Within r2SCAN+rVV10, an antiparallel bilayer of MoSe2 on WSe2 in AbA CbC stacking (sites lettered from the bottom, anions in capitals, strained to a common lattice, in an applied vertical field D/ε0, positive upward, atoms held fixed) (remark: not checked against measurements) is found to have an energy relative to AbA BaB stacking at 2 V/nm of 21.42 meV per unit cell.
an H-type MoS2/WS2 heterobilayer with AbA/CbC stacking (bottom/top) (sites lettered from the bottom, anions in capitals, strained to a common lattice, in an applied vertical field D/ε0, positive upward, atoms held fixed) was studied in LDA (remark: not checked against measurements), where its energy relative to AbA BaB stacking at 2 V/nm equals 27.57 meV per unit cell.